DFT results

Zr2N in P42/mnm, Sn substituting for Zr, 1 in 16 by PBEsol => substitution energy 2.73 eV
RbKTiCl6 in F-43m, No. 216, Sb(Ti), 1 out of 4 by WC (remark: doubtful: it includes the strain energy of another functional's geometry) => substitution energy 4.96 eV